Calculated properties

crystal, symmetry, functional, V/N [Å³ per atom]
CdRu2P, Cmcm, r2SCAN, 15.3